Calculated properties

DFT (r2SCAN) predicts that Cl substituting for Si at the coincidence interface of B20 CoSi(001) with bcc Ta(110) (areal solute density 1/1.15 nm⁻², commensurate 6:15 surface cells, θ = 1°, ε(Ta) = 2.7%, -3.2%) (remark: not checked against measurements; an idealized interface, with no sites tried inside the Ta; the host has moments that may be an artifact; the interface was relaxed in a higher electronic state) has an E$_{seg}$ at the most stable segregation site, relative to a substitutional site in bulk CoSi (negative if bound) of -2.69 eV.